{"compound": "pristine (100) surface of TiN", "system": "tris(methylcyclopentadienyl)yttrium adsorbed on a full inhibitor layer of butanethiol (bound by BuSH → C4H9S* + ½ H2; 5.6 per nm²), 1.78 nm² cell", "method": "r²SCAN+rVV10", "remark": "its electronic state is in doubt; the reference layer relaxed to a lower form", "d(Y_mol···H_inh), shortest [angstrom]": 2.78, "precursor Y height above the top non-hydrogen atom of the undisturbed layer [angstrom]": 3.5, "Bader charge of the adsorbate [e]": 0.01}